First-principles data

PET-OMAD-S (machine-learned potential) run on antifluorite Na2Se (space group Fm-3m), (110) surface, 4.8 Å film finished: E_surf = 0.35 J/m2
revPBE run on (001)-oriented α-Sr2VO4 surface, film 12.8 angstroms in thickness finished: net magnetization = 0.13 μ_B/atom
LDA run on Al3In2GaTe2Se4, 2D form finished: directionally averaged hole effective mass (harmonic mean) = 2.025 m₀, E_mix (reference: In5GaTe2Se4 and Al5GaTe2Se4 sheets of the same type) = -6.209 meV per atom
r2SCAN run on MoCrAl (space group I4mm), neutral Cr-site vacancy (V_Cr), 27-atom supercell, referenced to the pure elements (remark: doubtful: it includes the strain energy of another functional's geometry) finished: ΔEf = 1.47 eV
PET-OMat-S (machine-learned potential) run on (10-10)-oriented Hf3CN2 surface (space group P-3m1), film 5.5 angstroms in thickness finished: E_surf = 2.54 J/m2
PBE run on HfZr3O8 (space group Amm2), neutral O vacancy (site 3 of 6), 24-atom cell, from the pure elements finished: ΔEf = 5.85 eV
SCAN run on WSiC2 (space group R3m), neutral Si-site vacancy (V_Si), 28-atom simulation cell finished: density of states N(E) averaged over approximately EF ± 0.4 eV = 0.342 states/eV per atom
PBEsol run on BaPbSn2S4 (space group C2/m) finished: cell parameter a = 13.87 Å, unit-cell parameter b = 4.198 Å, c = 7.382 Å, ρ = 5.585 g/cm^3, average distance from each atom to its closest neighbor = 2.857 Å, conventional unit-cell parameter β = 100.7 deg
PBE run on ordered InAs0.5Sb0.5 (space group R-3m), neutral As antisite on the Sb site (As_Sb), 28-atom simulation cell finished: density of states N(E) averaged over approximately EF ± 0.4 eV = 0.534 states/eV per atom
PBEsol run on PtSeTe (space group Cm), Br on the Se site (Br_Se) (site 2 of 3), 1/9 substitution finished: substitution energy E_sub = 0.48 eV
MS2 run on TiNiCuZn (space group P4mm), Fe on the Ni site (Fe_Ni), 25% Fe substitution finished: density of states N(E) averaged over approximately EF ± 0.4 eV = 0.713 states/eV per atom
HSE06@PBE run on (11-20)-oriented CuPt-ordered GaP0.5As0.5 surface (space group R3m), film 8.0 angstroms in thickness finished: ionization energy = 5.52 eV